Computed values

When the (101) surface of CaMg5La4 (space group P4/mmm) (15.4 Å film) is calculated with r²SCAN+D3(BJ), the calculated E_gap is 0.00 eV.
We ran DFT (r2SCAN) on a (010)-oriented surface of ordered Ga₀.₇₅Al₀.₂₅P₀.₇₅As₀.₂₅ (space group Pmm2, orthorhombic) (9.7 Å film) and found that its calculated E_gap is 1.19 eV.
We ran DFT (r2SCAN) on intermetallic CoNi₂Pt₂Pd (space group I4̄m2, tetragonal) and found that its calculated E_gap is 0.00 eV.
We ran hybrid DFT (HSE06) on a (110)-oriented film of intermetallic CuAl₅ (about 9 Å thick ({111} on the underlying cubic axes), with Ga for the outermost Al) and found that its calculated E_gap is 0.00 eV.
We ran hybrid DFT (HSE06) on Sr2Ir2GaGe (space group P4mm) and found that its calculated E_gap is 0.00 eV.
When a (010)-oriented surface of FeCo₂B (iron cobalt boride) (space group Pnma, orthorhombic) (16.3 Å film) is calculated with hybrid DFT (HSE06), the calculated E_gap is 0.00 eV.
When LiAgSO₄ (space group I4̄, tetragonal) is calculated with MS0, the calculated E_gap is 3.16 eV.
When MgCdZn2Se4 (space group Cm) is calculated with SOGGA, the calculated E_gap is 0.91 eV.
When BaMgH₄ (barium magnesium hydride) (space group Cmcm, orthorhombic) is calculated with HISS, the calculated E_gap is 3.71 eV.
When the (010) surface of Cs2Li3I5 (space group C2/m) (4.7 Å film) is calculated with hybrid DFT (HSE06), the calculated E_gap is 5.07 eV.
We ran hybrid DFT (HSE06) on La4Pd4ZnSn3 (space group Pm) and found that its calculated E_gap is 0.00 eV.
We ran hybrid DFT (HSE06) on the (100) surface of SrAg2SbAs (space group P4/nmm) (9.2 Å film) and found that its calculated E_gap is 0.00 eV.
When a (001)-oriented surface of θ-CuGa₂ (17.3 Å film) is calculated with WC, the calculated E_gap is 0.00 eV.
When a (101̄0)-oriented surface of intermetallic CoAuSn₆ (space group R3̄, rhombohedral) (9.1 Å film) is calculated with HSEsol, the calculated E_gap is 0.00 eV.
When the (001) surface of monoclinic NiCo2Se4 (space group C2/m) (10.5 Å film) is calculated with TM, the calculated E_gap is 0.00 eV.
When the (100) surface of Sr2Pd2Bi3 (space group C2/m) (15.9 Å film) is calculated with hybrid DFT (HSE06), the calculated E_gap is 0.00 eV.
When a (110)-oriented surface of intermetallic Pt₂Ni₃Al₅ (space group P2/m, monoclinic) (10.9 Å film) is calculated with DFT (r2SCAN), the calculated E_gap is 0.00 eV.
When Mg₂Nb₂O₇ (magnesium niobium oxide) (space group C2/m, monoclinic) is calculated with hybrid DFT (HSE06), the calculated E_gap is 5.13 eV.
We ran SOGGA on the (10-10) surface of SrPd2Ga (space group P63/mmc) (7.5 Å film) and found that its calculated E_gap is 0.00 eV.
When Fe5Sb4 (space group Imm2) is calculated with DFT (PBEsol), the calculated E_gap is 0.00 eV.
When intermetallic CoGa₂ (space group Fm3̄m, cubic) is calculated with DFT (PBEsol), the calculated E_gap is 0.00 eV.
We ran hybrid DFT (HSE06) on a (001)-oriented surface of orthorhombic BaSiO₃ (12.4 Å film) and found that its calculated E_gap is 5.21 eV.
When a (110)-oriented surface of InNiSb (indium nickel antimonide) (space group F4̄3m, cubic) (10.9 Å film) is calculated with hybrid DFT (HSE06), the calculated E_gap is 0.00 eV.
We ran HISS+SOC on a (100)-oriented surface of CdHg₂SeTe₂ (space group Cmc2₁, orthorhombic) (6.7 Å film) and found that its calculated E_gap is 2.19 eV.